Within HSE06 hybrid DFT, hafnium palladium nickel germanide (HfPdNi$_2$Ge$_2$) (space group P4mm) is found to have a density of states within about 0.2 eV of the Fermi level of 0.707 states/eV per atom.